First-principles data

According to r²SCAN+rVV10, Ir3Cu surface alloy on Ir(111), confined to the top layer (remark: the added element's arrangement is assumed) has a work function of 5.45 eV.